| Formula | Space group | System | Functional | Remark | A_iso(¹¹⁵In) [MHz] | Axial component of the ¹¹⁵In hyperfine tensor, (A∥ − a_iso)/2 [MHz] |
|---|---|---|---|---|---|---|
| cubic In2O3 | - | (Mg_In + Ge_In) complex, charge +1, spin 1/2, on the In site with 6 O at a mean 2.18 Å and the In site with 6 O at a mean 2.19 Å, about C1 symmetry, nucleus: In with 6 O at 2.16 to 2.32 Å, 2.32 Å from the atom with the most spin | PBEsol on HSE06 geometries | a lower, rearranged state exists; the isotropic part lacks core polarization | -61.6 | -1.74 |
| zinc-blende InP | F-43m | Se on P's site next to a vacancy of P, charge +1, spin 1/2, about C1 symmetry, nucleus: In with 2 P at 2.62 to 2.70 Å, 1 Se at 3.10 Å and 2 In at 3.14 to 3.29 Å, 3.14 Å from the atom with the most spin | DD-PBE0 on HSE06 geometries | this charge is never the stable one; the isotropic part lacks core polarization | -336 | 56.0 |